We ran GGA-PBE on barium aluminum tantalate [No. 123] (remark: doubtful: it includes the strain energy of another functional's geometry) and found that its formation energy is -2.93 eV per atom.
When GaAl$_{2}$Sb$_{3}$ [No. 156] is calculated with GGA-PBEsol, the formation energy is -0.11 eV per atom.